First-principles data

As measured, ScI3 (R-3) has a density of 4.65 g/cm³. With r²SCAN+D4, we obtain for scandium(III) iodide [P6_3/mmc] a density of 3.82 g/cm3 and an energy above the convex hull of competing phases of 132 meV/atom. Experimentally, InBr3 (C2/m) has a density of 4.74 g/cm³ (monoclinic). Calculations on InBr3 [C2/m] with vdW-DF-cx yield a density of 4.69 g/cm3 and an energy above the convex hull of competing phases of -169 meV/atom. When HgO (red, orthorhombic, Pnma) is measured, the density is 11.1 g/cm³ (298 K). With optB86b-vdW, we obtain for mercury oxide [P6_3mc] a density of 10.22 g/cm3, an energy above the convex hull of competing phases of 152 meV/atom and a DOS(E_F) of 0.06 per eV per atom. With r2SCAN, we obtain for KCu3Te2 [P-1] a density of 5.74 g/cm3 and an atomisation energy per atom of 3.20 eV/atom. With r2SCAN, we obtain for PtCdSn [Pnma] a density of 11.59 g/cm3, an energy above the convex hull of competing phases of 71 meV/atom, an atomisation energy per atom of 3.72 eV/atom and a DOS(E_F) of 0.25 per eV per atom. With r2SCAN, we obtain for B2 ZrOs a density of 13.33 g/cm3, an energy above the convex hull of competing phases of -114 meV/atom, an atomisation energy per atom of 7.53 eV/atom and a DOS(E_F) of 0.18 per eV per atom. With r²SCAN+rVV10, we obtain for Ga3Si2HSe3 [P-3m1] a density of 4.18 g/cm3 and an atomisation energy per atom of 3.68 eV/atom. Calculations on CaCdSi2P4 [I-4] with r2SCAN yield a density of 3.15 g/cm3, an energy above the convex hull of competing phases of 76 meV/atom and an atomisation energy per atom of 3.73 eV/atom. With r²SCAN+rVV10, we obtain for half-Heusler TiPdGe a density of 7.34 g/cm3, an energy above the convex hull of competing phases of 83 meV/atom and an atomisation energy per atom of 5.14 eV/atom. With r²SCAN+rVV10, we obtain for RbB2F7 [C2] a density of 2.65 g/cm3, an energy above the convex hull of competing phases of 19 meV/atom and an atomisation energy per atom of 5.12 eV/atom. With r2SCAN, we obtain for NaBa2WO5(OH) [Cm] a density of 6.35 g/cm3 and an atomisation energy per atom of 5.51 eV/atom. Calculations on Te7O12F4 [P1] with r2SCAN yield a density of 5.37 g/cm3, an energy above the convex hull of competing phases of 30 meV/atom and an atomisation energy per atom of 3.63 eV/atom. Calculations on NaLaCdAs2 [Cmc2_1] with r²SCAN+rVV10 yield a density of 5.78 g/cm3 and an atomisation energy per atom of 3.55 eV/atom. Calculations on LiBrO3·H2O [P1] with rev-vdW-DF2 yield a density of 2.77 g/cm3. With r2SCAN, we obtain for NaCuSe [P4/nmm] a density of 4.90 g/cm3, an energy above the convex hull of competing phases of 41 meV/atom and an atomisation energy per atom of 3.22 eV/atom. With r²SCAN+rVV10, we obtain for Bi2InSe4I [R3m] a density of 6.42 g/cm3 and an atomisation energy per atom of 3.00 eV/atom. With r2SCAN, we obtain for SrAl6Si4 [R-3c] a density of 2.97 g/cm3, an energy above the convex hull of competing phases of 281 meV/atom, an atomisation energy per atom of 3.70 eV/atom and a DOS(E_F) of 0.45 per eV per atom. Calculations on Sc4N3S [C2/m] with r2SCAN yield a density of 4.10 g/cm3, an energy above the convex hull of competing phases of 89 meV/atom, an atomisation energy per atom of 6.26 eV/atom and a DOS(E_F) of 0.18 per eV per atom. With rev-vdW-DF2, we obtain for Rb3Cl2 [R-3m] a density of 2.43 g/cm3, an energy above the convex hull of competing phases of 37 meV/atom and a DOS(E_F) of 0.19 per eV per atom. With PBEsol, we obtain for Mg2Ir3Ge [R-3m] a density of 12.12 g/cm3 and a DOS(E_F) of 0.87 per eV per atom. With r2SCAN, we obtain for NaAu(SH)2 [C2] a density of 4.12 g/cm3, an energy above the convex hull of competing phases of 23 meV/atom and an atomisation energy per atom of 2.98 eV/atom. Calculations on Ag5AsS4Cl2 [Amm2] with r²SCAN+rVV10 yield a density of 5.21 g/cm3, an energy above the convex hull of competing phases of -6 meV/atom and an atomisation energy per atom of 3.15 eV/atom. When Sb2O3 (phase not stated) is measured, the density is 5.75 g/cm³ (specific gravity of pigment) and the cohesive energy is 4.0547 eV per atom (0 K). With r²SCAN+rVV10, we obtain for diantimony trioxide [Cc] a density of 5.95 g/cm3, an energy above the convex hull of competing phases of 19 meV/atom and an atomisation energy per atom of 4.26 eV/atom. Calculations on Pr6O8Se [P-31m] with r2SCAN yield a density of 6.62 g/cm3 and an energy above the convex hull of competing phases of 93 meV/atom. Experimentally, Pd3Te2 (Rh3Te2 type, Cmcm) has a density of 9.87 g/cm³ (X-ray density, X-ray diffraction). With r²SCAN+rVV10, we obtain for Pd3Te2 [R32] a density of 9.02 g/cm3, an energy above the convex hull of competing phases of -54 meV/atom, an atomisation energy per atom of 4.06 eV/atom and a DOS(E_F) of 0.33 per eV per atom. With r2SCAN, we obtain for LuCu2Si2 [I4/mmm] a density of 7.92 g/cm3, an energy above the convex hull of competing phases of -77 meV/atom, an atomisation energy per atom of 4.86 eV/atom and a DOS(E_F) of 0.19 per eV per atom. With r²SCAN+rVV10, we obtain for KZn4P3 [R-3m] a density of 4.16 g/cm3, an energy above the convex hull of competing phases of -3 meV/atom and an atomisation energy per atom of 2.68 eV/atom. With r2SCAN, we obtain for CaPb2Br6 [Immm] a density of 5.34 g/cm3, an energy above the convex hull of competing phases of 52 meV/atom and an atomisation energy per atom of 3.17 eV/atom. As measured, SO3 (P21/c) has a density of 2.42 g/cm³ (asbestos-like form). Calculations on sulfuric anhydride [P2_1/c] with r²SCAN+D4 yield a density of 2.56 g/cm3 and an energy above the convex hull of competing phases of -173 meV/atom. Calculations on NaBP2O7 [Aem2] with r²SCAN+rVV10 yield a density of 2.19 g/cm3, an energy above the convex hull of competing phases of 49 meV/atom and an atomisation energy per atom of 5.57 eV/atom. Calculations on ordered Ba0.5Sr0.5Br2 [Pmc2_1] with r²SCAN+rVV10 yield a density of 4.73 g/cm3, an energy above the convex hull of competing phases of 8 meV/atom and an atomisation energy per atom of 4.17 eV/atom. With r²SCAN+rVV10, we obtain for CaI3(SCN) [Pmn2_1] a density of 3.78 g/cm3, an energy above the convex hull of competing phases of 191 meV/atom and an atomisation energy per atom of 3.77 eV/atom.